| compound | symmetry | case | method | remark | result |
|---|---|---|---|---|---|
| the reaction Al(C2H5)3Cl* → Al(C2H5)3* + Cl* on Al/Rh-terminated RhAl(110) | - | - | optB88-vdW//rev-vdW-DF2 | this method puts whole depositions too far uphill | reaction energy at infinite separation of the adsorbed species -0.49 eV |
| HF2⁻-mediated Ga–O bond scission in the Ga2O3 model cluster Ga(OH)F(H2O)-OGa(OH)2(H2O) in water | - | extra explicit waters: 3, etchant: 1 M, path: new group binds to the metal first | LC-ωPBE-D3(BJ)/SMD//B3LYP-D4 | this method missed its lab check; the change with temperature is unreliable; the metal has fewer neighbors than in many solids, so may react far more easily than its film; the metal may hold too few waters; ωB97M-V's barriers on metals are below measured ones; forms with a further bridge, which can be much lower, were left out | lg(k/s⁻¹) per bond from Eyring theory at 80 °C and c(etchant) = 1 mol/L 7.4 |
| CoSi2 | Fm-3m | - | DFT (r2SCAN) | not checked against measurements | area-normalised bulk conductance in the ballistic limit ([001] direction, 300 K) 0.793 ×10¹⁵ S/m² |
| tantalum metal | No. 229 | free-standing 1.87 nm thick (110) film, 8-layer slab | PBEsol + non-self-consistent spin-orbit coupling on rescaled r²SCAN geometries | - | g(EF), electronic density of states per atom at the Fermi level 1.27 states/(eV atom) |
| the reaction CH3O* → CH3* + O* on Si-terminated MnP-type RhSi(011) (axes b < a < c) | - | - | r²SCAN+rVV10//rev-vdW-DF2 | not checked against measurements | reaction energy at infinite separation of the adsorbed species 0.14 eV |
| monoclinic-phase HfO2(-111) without adsorbates | - | recoil ejection of O from the surface, O sitting 0.46 Å below the top atom, 3-fold coordinated to substrate Hf, one run after a 10.77 eV kick straight out along the normal, lateral cell area 1.31 nm², 0 K | r²SCAN molecular dynamics | - | peak magnitude of the restoring force acting on the O recoil 5.63 eV/Å; upward displacement of the O atom at maximum force 1.07 Å; zenith angle of the direction of travel as the ejected O clears the surface 17 degrees; in-plane kinetic energy of O on leaving the surface 0.08 eV; substrate kinetic energy as the oxygen atom escapes from the surface 0.33 eV; largest substrate-atom displacement u_max at the instant the emitted O gets clear 0.17 Å |
| gas-phase dissociation RhCp(CO)2 → Rh(CO)2 + Cp | - | - | PBE0-D3(BJ)//ωB97X-D3(BJ) | not checked against measurements | bond dissociation energy at 0 K 3.69 eV |
| InGaZnO4 in a low-density amorphous state at 5.24 g/cm³ | - | Zn atom (bonded to 5 O; 3.95 Å from the defect) at an O vacancy holding two H (charge 0; as two H on metals; the missing O was bonded to 2 In and 2 Zn; nearest metals In at 1.9 Å, In at 2.2 Å, Zn at 2.3 Å, Zn at 2.3 Å and Ga at 3.4 Å) | LAK on r²SCAN geometries | such values missed their lab check; a learned potential made the glass | ⁶⁷Zn C_Q 13.4 MHz |
| Cu | Fm-3m | interstitial N at the coherent twin boundary on (111) | DFT (r2SCAN) | not checked against measurements | defect–fault interaction energy at the energetically preferred fault site, negative if attractive -0.125 eV |
| silicon (111), monolayer hydrogen-terminated (one H per top Si atom), after 7.8 H per nm² are replaced by chlorine | - | removal of one surface atom as SiCl2(g), 1.15 nm² surface cell | RPBE//r²SCAN+rVV10 | not checked against measurements; an upper bound | E_rem, lowest value among the sites found, any ligands sourced from the surface 4.12 eV |
| amorphous In-Ga-Zn-O (In:Ga:Zn = 1:3:6) | - | O atom (bonded to 1 Ga and 3 Zn; 3.48 Å from the defect) at interstitial H (charge +1; as a hydroxyl; nearest metals Ga at 2.4 Å, Zn at 2.4 Å, Ga at 2.6 Å, In at 2.9 Å and Ga at 3.1 Å) | LAK on r²SCAN geometries | such values missed their lab check; a learned potential made the glass | ¹⁷O quadrupolar coupling constant C_Q -1.85 MHz |
| H-free amorphous silicon oxycarbide with 9 at.% C (Si42C10O64 model) | - | one NH3 molecule, at one cell's bottleneck, in a ring of 9 Si, 2 C and 7 O atoms, centred 1.71 Å from the nearest atom of the undisturbed glass, closest contact N to Si 1.90 Å, at the transition state | r²SCAN+rVV10 | the glass is a bond-switching model; for the intact gas, which may also react with the glass | net Bader charge on the molecule 0.04 e; bond length (maximum over the molecule's bonds) 1.026 Å; largest single-atom displacement of the glass network 0.75 Å; energy cost of deforming the glass 1.73 eV |
| clean Ru(0001) | - | full inhibitor layer of benzaldehyde (bound by benzaldehyde → C7H5O* + ½ H2), 2.5 molecules per nm² in a 1.57 nm² surface cell | r²SCAN+rVV10 | - | average O-Ru distance in the surface bonds 2.16 Å; average C-Ru distance in the surface bonds 2.27 Å; mean net Bader charge of the largest adsorbed fragment per molecule -0.92 e; difference in cell dipole moment, inhibited minus uninhibited surface (positive if its positive end points outward) 1.08 e Å |
| tungstenite (tungsten disulphide) | No. 194 | Mo_{W} center, growth conditions chosen to minimise the dopant's formation energy, chemical potentials of -0.23 eV (Mo) and 0 eV (W) referenced to the elements | r²SCAN+rVV10 with HSE06 band edges | not checked against measurements | defect formation energy at the valence band maximum (q = 0) -0.01 eV; E_form (EF at midgap) -0.01 eV |
| a-Ga-Zn-O (cation ratio Ga:Zn = 5:1) | - | Ga atom (neighbours O at 1.82, 1.85, 1.87 and 1.87 Å; nearest metal Ga at 2.79 Å; 4.12 Å from the defect) at an O vacancy (charge +1; the missing O was bonded to 3 Ga; nearest metals Ga at 1.6 Å, Ga at 2.3 Å, Ga at 2.5 Å, Ga at 2.9 Å and Ga at 3.3 Å) | HSE06 on r²SCAN geometries | not checked against measurements; a learned potential made the glass; it may ionize in a larger cell; this method's Ga and In couplings were 30 to 70% too small in two measured radicals; the isotropic part lacks core polarization; this form is never the stable one in HSE06 | A_iso(⁶⁹Ga) 131 MHz; smallest-magnitude ⁶⁹Ga A-tensor principal value 128 MHz; ⁶⁹Ga HFC tensor principal value of intermediate magnitude 128 MHz; largest-magnitude principal value of the ⁶⁹Ga hyperfine tensor 137 MHz |
| the reaction Ti(N(CH3)2)2CpN* → Ti(N(CH3)2)CpN* + N(CH3)2* on N/Ti-terminated TiN(100) | - | - | rev-vdW-DF2 | this method missed its lab check; the saddle has no imaginary mode on a rigid slab; the barrier may be too low, as DFT didn't follow the whole path | Ea from the adsorbed reactant 0.45 eV |